Simulation summary

## Cd3Hg2O6Zn [C2/m, #12]
TM results
remark: doubtful: it includes the strain energy of another functional's geometry
formation energy from the elements: -0.9 eV/atom

## AgCu9 [P4/m]
r²SCAN results
formation energy from the elements: 0.0 eV/atom

## BaNi2Si [Pmmn, #59]
r²SCAN results
formation energy from the elements: -0.5 eV/atom

## CoNiCu2 [C2/m]
PET-OMat-S (machine-learned potential) results
formation energy from the elements: 0.1 eV/atom

## CdCo2F6 [P-31m, #162]
GGA-PBEsol results
formation energy from the elements: -1.8 eV/atom

## Ni7PtSn8 [P-3m1, #164]
PET-OMat-S (machine-learned potential) results
formation energy from the elements: -0.3 eV/atom

## Cr2V3W6 [C2/m, #12]
PET-OMat-S (machine-learned potential) results
formation energy from the elements: 0.0 eV/atom

## Ge2Rh2Tb [I4/mmm, #139]
r²SCAN results
formation energy from the elements: -1.0 eV/atom